First-principles data

Compound, Symmetry, System, Functional, Result
trigonal W₃NbSe₇Te, P3m1, uniaxially strained by +1.5% along [11̄00], HSE12, density of states within about 0.4 eV of the Fermi level 0.178 states/eV per atom
orthorhombic ReTiV₂S₈, Pmm2, -, optB86b-vdW, density of states within about 0.4 eV of the Fermi level 0.301 states/eV per atom; spin polarisation near the Fermi level 23.16 %; largest spin moment on one atom 0.780 μB
tetragonal PdPtRhCr, P4mm, "(100) biaxial strain, ε = +1.5%", HSE06 hybrid DFT, density of states within about 0.4 eV of the Fermi level 0.542 states/eV per atom; largest spin moment on one atom 3.257 μB
rhombohedral Zr₆O₃N, R3, -, r2SCAN meta-GGA, density of states within about 0.4 eV of the Fermi level 0.377 states/eV per atom